DFT results

Nd2(SO4)3 in C2/c | DFT (r2SCAN) | stiffness matrix element C<sub>11</sub>: 139 GPa | stiffness matrix element C<sub>12</sub>: 45.2 GPa | stiffness matrix element C<sub>13</sub>: 15.9 GPa | stiffness matrix element C<sub>22</sub>: 141 GPa | stiffness matrix element C<sub>23</sub>: 42.2 GPa | stiffness matrix element C<sub>33</sub>: 98.0 GPa